Calculated properties

Compound, Symmetry, Case, Method, Remark, Result
monoclinic HfO2, P21/c, "Lu on Hf's site next to W on Hf's site, charge 0, spin 1/2, about C1 symmetry, nucleus: O with 1 W at 1.93 Å and 2 Hf at 2.15 to 2.17 Å, 1.93 Å from the atom with the most spin", PBEsol on HSE06 geometries, "the sign means little, as η is near 1", eQV_zz/h at the ¹⁷O nucleus -2.23 MHz
m-zirconium dioxide, -, "C_O–F_O complex, charge 0, spin 1/2, on the O site with 4 Zr at a mean 2.21 Å and the O site with 3 Zr at a mean 2.09 Å, about C1 symmetry, nucleus: O with 4 Zr at 2.14 to 2.30 Å, 2.75 Å from the atom with the most spin", PBEsol on HSE06 geometries, "this charge is never the stable one; the sign means little, as η is near 1", eQV_zz/h at the ¹⁷O nucleus -0.64 MHz
ordered Hf0.5Zr0.5O2, Pc, "Al_Hf–N_O complex, polar orthorhombic phase, Hf and Zr in alternate (001) planes, charge -1, spin 1/2, on the O site with 2 Hf and 1 Zr at a mean 2.11 Å, about C1 symmetry, nucleus: O with 1 Al at 1.99 Å, 1 Hf at 2.01 Å and 1 Zr at 2.14 Å, 2.64 Å from the atom with the most spin", PBEsol on HSE06 geometries, "this charge is never the stable one; the sign means little, as η is near 1", eQV_zz/h at the ¹⁷O nucleus -1.34 MHz
alpha-quartz silicon dioxide, -, "Ga_Si–Cu_i complex, charge +1, spin 1/2, about C1 symmetry, nucleus: O with 1 Si at 1.64 Å, 1 Ga at 1.90 Å and 1 Cu at 1.97 Å, 1.97 Å from the atom with the most spin", r²SCAN on HSE06 geometries, -, eQV_zz/h at the ¹⁷O nucleus 5.17 MHz; spin-up minus spin-down electron count in the atom's Voronoi cell 0.097 electrons
rutile GeO2, P42/mnm, "As on Ge's site next to F on O's site, charge +1, spin 1/2, about Cs symmetry, nucleus: O with 2 Ge at 1.86 to 1.94 Å and 1 As at 1.94 Å, 1.94 Å from the atom with the most spin", r²SCAN on HSE06 geometries, this charge is never the stable one, eQV_zz/h at the ¹⁷O nucleus 8.89 MHz; spin-up minus spin-down electron count in the atom's Voronoi cell 0.124 electrons
beta-gallium(III) oxide, -, "Hf_Ga–v_Ga complex, charge -1, spin 1/2, on the Ga site with 4 O at a mean 1.84 Å and the Ga site with 4 O at a mean 1.84 Å, about Cs symmetry, nucleus: O with 3 Ga at 1.86 to 2.04 Å, 2.73 Å from the atom with the most spin, mean of 2 alike", r²SCAN on HSE06 geometries, this charge is never the stable one, eQV_zz/h at the ¹⁷O nucleus -2.34 MHz; spin-up minus spin-down electron count in the atom's Voronoi cell 0.035 electrons
magnesia, Fm-3m, "Sc_Mg–Sc_Mg complex, charge +1, spin 1/2, about D2h symmetry, nucleus: O with 4 Mg at 2.06 to 2.16 Å and 2 Sc at 2.15 to 2.16 Å, 2.15 Å from the atom with the most spin, mean of 2 alike", r²SCAN on HSE06 geometries, "the sign means little, as η is near 1", eQV_zz/h at the ¹⁷O nucleus -1.03 MHz
theta-Al2O3, C2/m, "Ga on Al's site next to Mg on Al's site, charge 0, spin 1/2, on the Al site with 4 O at a mean 1.77 Å and the Al site with 6 O at a mean 1.93 Å, about C1 symmetry, nucleus: O with 3 Al at 1.77 to 1.87 Å, 2.65 Å from the atom with the most spin", r²SCAN on HSE06 geometries, "HSE06, which gave the structure, may spread the hole too far", eQV_zz/h at the ¹⁷O nucleus 3.29 MHz; spin-up minus spin-down electron count in the atom's Voronoi cell 0.061 electrons
anatase (titania), -, "Mn_Ti, charge 0, spin 3/2, about D2d symmetry, nucleus: O with 1 Mn at 1.90 Å and 2 Ti at 1.93 to 1.99 Å, 1.9 Å from the atom with the most spin, mean of 4 alike", r²SCAN on HSE06 geometries, -, eQV_zz/h at the ¹⁷O nucleus -3.61 MHz; spin-up minus spin-down electron count in the atom's Voronoi cell 0.024 electrons
rutile SnO2, P42/mnm, "Mn on Sn's site, charge +1, spin 2, about C2v symmetry, nucleus: O with 1 Mn at 1.85 Å and 2 Sn at 2.11 Å, 1.85 Å from the atom with the most spin", r²SCAN on HSE06 geometries, -, eQV_zz/h at the ¹⁷O nucleus 6.42 MHz; spin-up minus spin-down electron count in the atom's Voronoi cell 0.043 electrons
wurtzite zinc(II) oxide, P6_3mc, "Pd_Zn, charge 0, spin 1, about Cs symmetry, nucleus: O with 4 Zn at 1.97 to 1.99 Å, 5.11 Å from the atom with the most spin, mean of 3 alike", r²SCAN on HSE06 geometries, -, eQV_zz/h at the ¹⁷O nucleus 0.13 MHz; spin-up minus spin-down electron count in the atom's Voronoi cell 0.005 electrons
hexagonal lanthana, -, "Zr_La–v_O complex, charge 0, spin 1/2, on the O site with 4 La at a mean 2.39 Å, about Cs symmetry, nucleus: O with 1 Zr at 2.06 Å and 3 La at 2.37 to 2.46 Å, 2.06 Å from the atom with the most spin, mean of 2 alike", HSE06, "this charge is never the stable one; the sign means little, as η is near 1", eQV_zz/h at the ¹⁷O nucleus -0.68 MHz; EFG asymmetry parameter η 0.90